| crystal | space group | case | method | remark | E_vac − E_VBM (G0W0, lowest-energy surface) [eV] | electron affinity χ at the G_0W_0 level [eV] |
|---|---|---|---|---|---|---|
| Cs7MgTe5F23 | P-1 | (010) surface | band alignment in G0W0 (on r2SCAN's bands) | from the mean of two faces 1.5 eV apart | 5.82 | 1.03 |